{"compound": "Na₂HgSiSe₄", "space_group": "I4̄2m, tetragonal", "method": "PBEsol", "electron effective mass m* [m_0]": 0.22}
{"compound": "VGa", "space_group": "Cmcm, orthorhombic", "method": "r²SCAN", "electronic DOS in a window of about ±0.2 eV centered on the Fermi energy [states/eV per atom]": 0.470, "avg. Fermi velocity vF [10⁵ m/s]": 2.973}
{"compound": "GaBNAs", "space_group": "P6̄m2, hexagonal", "system": "-3% biaxial (0001) strain at constant perpendicular cell length", "method": "LC-ωPBE", "calculated electronic band gap [eV]": 4.05}
{"compound": "YCrF₆", "space_group": "R3̄, rhombohedral", "system": "-1.5% isotropic strain within the (0001) plane", "method": "HSE06", "largest local magnetic moment (spin contribution) [μB]": 2.578, "total energy per atom referenced to zero strain [meV atom⁻¹]": 0.826, "average in-plane stress (tensile positive) [GPa]": -0.377}